DFT (PBEsol) gives SnGeSi12 (R3m) a volume of 21.1 Å³/atom.
PBE+D3(BJ) predicts that BaAl4 (I4/mmm) has a volume of 22.9 Å³/atom.